DFT results

Crystal	Symmetry	Theory	Energy separation to the next valence band of the same spin [eV]	Splitting between the highest spin-up and highest spin-down valence states [eV]
RbMgUBr6	P-31c	r2SCAN+U	0.00	2.46